compound  symmetry  case  theory  remark  result
CO adspecies on the Al termination of Al3Ti(110)  -  -  optB88-vdW//rev-vdW-DF2  the same calculation in rev-vdW-DF2 missed its lab check  surface binding energy of the adsorbate, Eb (negative if bound) -1.23 eV; formation energy w.r.t. CH4(g) + H2O(g) + H2(g) 1.40 eV
SiOCH, modeled as methylated amorphous SiO2 with 2.8 Si-CH3 and 1.4 OH per nm²  -  TaCl5 adsorbed on a full inhibitor layer of (dimethylamino)trimethylsilane (bound by SiMe3(NMe2) + H* → SiC3H9* + C2H7N; 0.7 per nm²), 1.45 nm² slab cell, gas phase at 10 Pa  transition-state theory on rev-vdW-DF2//r²SCAN+rVV10  not checked against measurements; one patch of a glass that a learned potential made; the slab may have a lower form; with estimated vibrations  log10 of the equilibrium fractional coverage by the intact molecule at 400 °C, ignoring reactions -10.4
the gas-phase dissociation Cl2O → ClO + Cl  -  -  B2GP-PLYP-D3(BJ)//ωB97X-D3(BJ)  not checked against measurements  bond dissociation energy (BDE) at 0 K 1.37 eV
Ru(0001) with a quarter monolayer of atomic oxygen adsorbed at hcp hollows in a (2×2) arrangement  -  C atom (in C5CrO5; bonded to O and Cr, and to 3 Ru of the surface; one of 2 alike) of reacted Cr(CO)6 (split into C5CrO5 (on Ru) and CO (on Ru)), coverage 0.99 × 10¹⁴ cm⁻²  PBEsol ΔSCF on r²SCAN+rVV10 geometries  its lab check passed, but had no case like this; other products may be lower  binding energy Eb of the carbon 1s level with respect to the Fermi energy after calibration to one experimental line 285.50 eV
aqueous conversion of [Ti(C2H3O3)(OH)3(H2O)] (distorted octahedral, singlet, ligand bound by 1 alcohol OH and 1 carboxyl O, protonated at coordinated alcohol O) to [Ti(C2H2O3)(OH)2(H2O)2] (octahedral, singlet, ligand bound by 1 alcohol O and 1 carboxyl O)  -  balanced by liquid water; ligand, in any protonation state: glycolate  LC-ωPBE-D3(BJ)/SMD//B3LYP-D4 with no outer waters  not checked against measurements  standard free energy change ΔG° at 25 °C -4.8 kJ/mol
regular Si-O bond near the interface of SiO2 on Si0.75Ge0.25(001) strained to Si  -  0.6 Å into the Si0.75Ge0.25 from interface 1, total charge 0, reaction: Si-O + H2 → Si-H + H-O  RPBE  one path at one site in one model; not checked against measurements  energy at the top of the minimum-energy path relative to the unreacted neutral site and isolated H2 2.79 eV; energy of the final state with respect to the neutral site plus free H2 2.27 eV
the reaction Ir(acac)* + O* → Ir(CH3C(O)CC(CH3)O)* + OH* on Ir(111)  -  acac: acetylacetonate  harmonic transition-state theory on rev-vdW-DF2  this method missed its lab check on barriers  log10 k_fwd (s⁻¹ per site, unit coverages) at 200 °C 5.1; log10 k_fwd (s⁻¹ per site, unit coverages) at 300 °C 6.6; log10 k_fwd (s⁻¹ per site, unit coverages) at 400 °C 7.7; log10 of the reverse rate constant in s⁻¹ at 300 °C, per site at unit coverages 7.2
dipolar dissociation (DD) channel e⁻ + GaH2(NH2) → [NH2]⁻ + [GaH2]⁺ + e⁻ (gas phase)  -  -  PBE0-D3(BJ)//ωB97X-D3(BJ)  not checked against measurements  thermochemical threshold Eth(0 K) 10.36 eV
wurtzite AlN alloyed with Sc at 33.3% of the cation sites  -  (0001) film, 0% biaxial strain, Al32Sc16N48 SQS cell, homogeneous polarization switching via the h-BN-like structure  DFT-r2SCAN  the same calculation in r2SCAN+rVV10 missed its lab check; real films switch at far lower fields  intrinsic Ec from the steepest slope of the path (forward) 23.3 MV/cm; homogeneous-switching coercive field from the path's steepest slope, backward 23.2 MV/cm
CaNiGeH  P4/nmm  r2SCAN structure  LAK + Boltzmann transport with a constant relaxation time  the same calculation in r2SCAN missed its lab check on Hall coefficients for a constant mean free path; so anisotropic that a polycrystal's value can lie far from the mean  low-field Hall coefficient R0 for H ∥ a at T = 295 K 2.16 ×10⁻¹⁰ m³/C; weak-field ordinary Hall constant at 295 K for a c-axis field (positive if hole-like) -0.974 ×10⁻¹⁰ m³/C; directionally averaged low-field Hall coefficient R0 at T = 295 K 1.11 ×10⁻¹⁰ m³/C
scission of HI* to H* + I* on MnP-structured RhSi(011) with Si termination (axes b < a < c)  -  -  rev-vdW-DF2  the saddle is mainly another motion than the bond's breaking  I–H distance in the transition state, breaking bond 1.63 Å; magnitude of the imaginary frequency at the transition state in the rigid-slab approximation 64 cm^-1; net Bader charge on the adsorbate in the activated complex 0.09 e; ΔZPE‡ (forward) -0.01 eV
In-Ga-Zn oxide (amorphous, 5:1:3 metal atomic ratio)  -  Zn atom (bonded to 5 O; to 4 O without the defect; 2.63 Å from the defect) at interstitial H (charge -1; as a hydroxyl; nearest metals Zn at 2.5 Å, Zn at 2.6 Å, Zn at 2.6 Å, In at 2.9 Å and In at 2.9 Å)  HSE06 on r²SCAN geometries  such values missed their lab check; a learned potential made the glass; metals trap two of the electrons, and in HSE06 such forms are almost never as stable as charge +1; includes a lasting rearrangement of the glass; the sign means little, as η is near 1  electric quadrupole interaction constant C_Q(⁶⁷Zn) -8.1 MHz